Calculated properties

With LAK on r2SCAN geometries, we obtain for an O atom (bonded to 4 Zn; 3.09 Å from the defect) at interstitial H (charge +1; as a hydroxyl; nearest metals Zn at 2.4 Å, Zn at 2.4 Å, Zn at 2.5 Å, Ga at 2.6 Å and Zn at 2.6 Å) in In-Ga-Zn oxide (amorphous, 1:3:6 metal atomic ratio) (remark: such values missed their lab check; a learned potential made the glass) a ¹⁷O quadrupole coupling constant (C_Q) of 2.02 MHz.

Calculations on an O atom (bonded to 1 In and 2 Ga; to 2 In and 2 Ga without the defect; 2.55 Å from the defect) at an O vacancy with one H 3.3 Å away (charge -1; as H on metal; the missing O was bonded to 1 In and 2 Ga; the metals nearest to the vacant site are In at 1.5 Å, Ga at 1.7 Å, Ga at 2.7 Å, Ga at 3.5 Å and In at 3.7 Å) in amorphous In-Ga oxide (In:Ga = 1:1) with LAK on r2SCAN geometries (remark: such values missed their lab check; a learned potential made the glass; metals trap two of the electrons, and in HSE06 such forms are almost never as stable as charge +1; the sign means little, as η is near 1) yield a ¹⁷O quadrupole coupling constant (C_Q) of -3.89 MHz.

Calculations on Ni at the coincidence-site interface formed by Ru(0001) and WC-structure TaN(0001) with N termination (substituting on the most open Ru site, one solute atom per 1.01 nm², matched at 16:13 surface cells, rotated by 13.9°, TaN strained by 2.2% and 2.2%) with r2SCAN meta-GGA (remark: not checked against measurements; an idealized interface, with no sites tried inside the TaN) yield an impurity segregation energy with respect to the substitutional position in bulk Ru (negative = attractive) of 0.00 eV.

With r2SCAN meta-GGA, we obtain for an O atom (bonded to 4 In; 3.92 Å from the defect) at an O vacancy with one H 2.8 Å away (charge -1; as H on metal; the missing O was bonded to 4 In; the metals nearest to the vacant site are In at 1.8 Å, In at 2.1 Å, In at 2.1 Å, In at 2.6 Å and In at 3.7 Å) in In2O3 in the amorphous phase (remark: not checked against measurements; a learned potential made the glass; it may ionize in a larger cell; metals trap two of the electrons, and in HSE06 such forms are almost never as stable as charge +1; without the cell's charged background, about 0.2 eV higher per unit of positive charge; with the core hole its sign may differ) an initial-state oxygen 1s core-electron binding energy minus its mean value in the film without defects of -0.08 eV and an initial-state O 1s core-level binding energy shift relative to the same atom in the defect-free structure of 0.14 eV.

Calculations on an O atom (neighbours In at 2.13 Å (which has 6 O), In at 2.16 Å (6 O), In at 2.28 Å (6 O), In at 2.30 Å (6 O)) in amorphous In-Ga-Zn oxide (In:Ga:Zn = 10:1:1) (defect-free, quenched sample 6) with r2SCAN ΔSCF (remark: not checked against measurements; a learned potential made the glass) yield an O 1s core-level shift (CLS) from the mean O binding energy in the pristine film of -0.31 eV.

Calculations on gaseous ScH(tBu)2 (name: bis(tert-butyl)hydridoscandium) with G0W0@ωB97X-D3(BJ)//ωB97X-D3(BJ) (remark: not checked against measurements) yield an EB of occupied level 1 (numbered from the HOMO, degenerate levels grouped) of 7.6 eV, an EB of occupied level 2 (numbered from the HOMO, degenerate levels grouped) of 7.7 eV, an EB of occupied level 3 (numbered from the HOMO, degenerate levels grouped) of 9.0 eV, an EB of occupied level 4 (numbered from the HOMO, degenerate levels grouped) of 11.7 eV, an EB of occupied level 5 (numbered from the HOMO, degenerate levels grouped) of 12.0 eV and an EB of occupied level 6 (numbered from the HOMO, degenerate levels grouped) of 13.3 eV.

Calculations on Si-O bond breaking in Si(CH2CH2CF3)(CH3)2-OSiH3 by water attack in aqueous solution, as a cluster model of a silylated oxide or low-k film (3 additional explicit water molecules, pure water, direct pathway without an adduct, not the lowest path found) with ωB97M-V/C-PCM//B3LYP-D4 (remark: this method missed its lab check) yield an activation free energy at 25 °C (largest rise from the reactants or any earlier minimum) of 159.3 kJ/mol.

Calculations on gaseous BMe3(NCMe) (name: (acetonitrile)trimethylboron) with binary-encounter-Bethe (BEB) theory on G0W0 levels//ωB97X-D3(BJ) (remark: not checked against measurements) yield a Maxwellian-averaged ionization rate coefficient at an electron temperature of 2 eV of 4.7e-16 m³/s, a Maxwellian-averaged ionization rate coefficient at an electron temperature of 3 eV of 3.9e-15 m³/s, a Maxwellian-averaged ionization rate coefficient at an electron temperature of 5 eV of 2.6e-14 m³/s and a Maxwellian-averaged ionization rate coefficient at an electron temperature of 10 eV of 1.4e-13 m³/s.

Calculations on Na on Nb's site in amorphous NbN (mean over sites) with r2SCAN meta-GGA (remark: not checked against measurements; a learned potential made the glass; sites were chosen for an easy hop of the host's atom) yield a solute–vacancy binding energy for an adjacent Nb vacancy (positive = attraction) of 0.17 eV, an Em into a neighbouring V_Nb of 0.34 eV and a vacancy-assisted diffusion activation energy measured from the Nb self-diffusion value (difference of migration barriers, less the binding to the vacancy) of -1.57 eV.

Calculations on a Zn atom (bonded to 4 O; 3.29 Å from the defect) at an O vacancy holding two H (charge +2; as one H on metal and a hydroxyl; the missing O was bonded to 2 In and 2 Zn; nearest metals Zn at 1.8 Å, In at 2.4 Å, In at 2.4 Å, Zn at 2.8 Å and Zn at 3.6 Å) in amorphous In-Zn oxide (In:Zn = 1:5) with HSE06 on r2SCAN geometries (remark: such values missed their lab check; a learned potential made the glass) yield a ⁶⁷Zn NMR quadrupolar coupling parameter C_Q of -20.0 MHz.

With HSE06 on r2SCAN geometries, we obtain for F-43m InSb containing 9.0×10²⁰ cm⁻³ of Sn_In defects (6.25% of In sites) (neutral dopants in a periodic supercell, lattice constants fixed at the undoped r2SCAN+rVV10 values, without SOC) (remark: this method missed its lab check; the sampled k-points may miss some valleys) a blue shift of the absorption edge of the undoped host at the same electron concentration in jellium of 1.192 eV, an electron optical mass in the jellium-doped pure host at equal carrier density of 0.199 mₑ and a bare plasma frequency ωp of the dopant-free host with equally many electrons in jellium of 2.50 eV.

Calculations on BaZrO3 perovskite containing 1 barium vacancy and 1 oxygen vacancy per 8 formula units (lowest-energy configuration found, zero stress, Amm2, pseudocubic axes a ≤ b ≤ c) with GGA-PBEsol (remark: the same calculation in r2SCAN+rVV10 missed its lab check) yield a soft-mode frequency along the a axis of 195 cm^-1, an ω_soft (E ∥ b) of 195 cm^-1, a soft-mode frequency (E ∥ c) of 91 cm^-1, a Δε_soft/ε_ion along a of 0.17, a b-axis soft-mode contribution normalized to the b-axis ionic dielectric constant of 0.17 and a soft-mode fraction of the ionic dielectric tensor component ε_ion,cc of 0.26.